BaO6V4 (P4/mmm) was studied in SevenNet-l3i5 (machine-learned potential), where its volume equals 12.2 Å³/atom.
Within DFT-r2SCAN, Al6BN8Sc (P3m1) is found to have a volume of 10.4 Å³/atom.